[PET-MAD-S 1.6+D3(BJ) (machine-learned potential)] ordered Sn0.5Si0.5O2 in P-421m, on the lattice of SnGeO4: elastic tensor component C44 = 110.0 GPa, Poisson's ratio (Hill) = 0.200, speed of sound (longitudinal, polycrystalline) = 7.417 km s⁻¹, transverse acoustic velocity v_T in polycrystalline form = 4.544 km s⁻¹, Debye temperature from elastic constants = 680.1 K
[PBEsol] luzonite-type Ga0.75In0.25P: elastic tensor component C44 = 58.74 GPa, Poisson's ratio (Hill) = 0.257, Vickers hardness (empirical model) = 6.911 GPa, speed of sound (longitudinal, polycrystalline) = 5.668 km s⁻¹, transverse acoustic velocity v_T in polycrystalline form = 3.242 km s⁻¹, Debye temperature from elastic constants = 386.6 K
[optB88-vdW] zinc-blende Si0.5Sn0.5: elastic tensor component C44 = 46.34 GPa, Poisson's ratio (Hill) = 0.208, Vickers hardness (empirical model) = 5.704 GPa, speed of sound (longitudinal, polycrystalline) = 4.883 km s⁻¹, transverse acoustic velocity v_T in polycrystalline form = 2.964 km s⁻¹, Debye temperature from elastic constants = 319.8 K
[PBEsol] Si5Sn in P3m1: elastic tensor component C44 = 43.69 GPa, Poisson's ratio (Hill) = 0.256, Vickers hardness (empirical model) = 6.968 GPa, speed of sound (longitudinal, polycrystalline) = 6.593 km s⁻¹, transverse acoustic velocity v_T in polycrystalline form = 3.778 km s⁻¹, Debye temperature from elastic constants = 444.7 K
[PBEsol] Al2Re in P-3m1: elastic tensor component C44 = 37.01 GPa
[SevenNet-l3i5 (machine-learned potential)] CGa2O in P3m1: elastic tensor component C44 = 51.03 GPa, Poisson's ratio (Hill) = 0.324, speed of sound (longitudinal, polycrystalline) = 6.152 km s⁻¹, transverse acoustic velocity v_T in polycrystalline form = 3.142 km s⁻¹, Debye temperature from elastic constants = 447.8 K
[MACE-MPA-0 (machine-learned potential)] Co4GeSn in P-6m2: elastic tensor component C44 = 21.52 GPa
[PET-MAD-S 1.6 (machine-learned potential)] CaGaN2Sc in R3m: elastic tensor component C44 = 66.37 GPa, Poisson's ratio (Hill) = 0.206, speed of sound (longitudinal, polycrystalline) = 7.089 km s⁻¹, transverse acoustic velocity v_T in polycrystalline form = 4.315 km s⁻¹, Debye temperature from elastic constants = 588.0 K
[PET-OMat-S (machine-learned potential)] Ir4PdSi in P-6m2: elastic tensor component C44 = 53.15 GPa, Poisson's ratio (Hill) = 0.439
[PET-OMAD-S (machine-learned potential)] CaI4Li2 in P-42m: elastic tensor component C44 = 3.40 GPa
[PBE] RuWMo2 in Fm-3m, on the lattice of NbWMo2: elastic tensor component C44 = 81.89 GPa, directionally averaged bare plasma frequency = 6.631 eV, orientationally averaged ρλ figure of merit = 5.395 10⁻¹⁶ Ω m², Poisson's ratio (Hill) = 0.352, speed of sound (longitudinal, polycrystalline) = 5.056 km s⁻¹, transverse acoustic velocity v_T in polycrystalline form = 2.414 km s⁻¹
[PET-OMAD-S (machine-learned potential)] Hf3N8Sn3 in R-3m: elastic tensor component C44 = 62.32 GPa, Poisson's ratio (Hill) = 0.307, speed of sound (longitudinal, polycrystalline) = 5.809 km s⁻¹, transverse acoustic velocity v_T in polycrystalline form = 3.067 km s⁻¹, Debye temperature from elastic constants = 432.4 K
[PET-OMAD-S (machine-learned potential)] Ga5As4Sb in I-4m2: elastic tensor component C44 = 46.03 GPa
[PBE+D3] ordered CdS0.5Te0.5 in P3m1: elastic tensor component C44 = 8.04 GPa, Poisson's ratio (Hill) = 0.390, speed of sound (longitudinal, polycrystalline) = 3.371 km s⁻¹, transverse acoustic velocity v_T in polycrystalline form = 1.432 km s⁻¹, Debye temperature from elastic constants = 154.7 K
[SevenNet-0 (machine-learned potential)] HfZrSiGeO8 in I-4m2: elastic tensor component C44 = 76.70 GPa, Poisson's ratio (Hill) = 0.312, speed of sound (longitudinal, polycrystalline) = 7.270 km s⁻¹, transverse acoustic velocity v_T in polycrystalline form = 3.797 km s⁻¹, Debye temperature from elastic constants = 558.7 K
[PET-OMat-S (machine-learned potential)] CoNiPtSi6 in I4mm: elastic tensor component C44 = 42.37 GPa, Poisson's ratio (Hill) = 0.370, speed of sound (longitudinal, polycrystalline) = 5.663 km s⁻¹, transverse acoustic velocity v_T in polycrystalline form = 2.575 km s⁻¹, Debye temperature from elastic constants = 358.1 K